Formula & Space group & System & Theory & Remark & Result \\
\hline
orthorhombic NbN & Cmcm, orthorhombic & using the MoN cell parameters & MS0 & - & density of states within about 0.4 eV of the Fermi energy 0.296 states/eV per atom \\
hexagonal Co5Si & P-62m, hexagonal & - & DFT (PBEsol) & doubtful & net magnetization 1.00 Bohr magnetons per atom \\
rhombohedral ScNi2TaO6 & R3, rhombohedral & - & PET-OMat-S (machine-learned potential) & - & elastic stiffness coefficient c44 78.05 GPa; Hill-averaged Poisson ratio 0.308; polycrystalline longitudinal elastic wave velocity v_l 6.461 km s⁻¹; polycrystalline shear wave velocity 3.400 km s⁻¹; θ_D^el 506.7 K \\
hexagonal Ni3PdInBi & P-6m2, hexagonal & - & r2SCAN meta-GGA & - & formation energy 0.10 eV/atom \\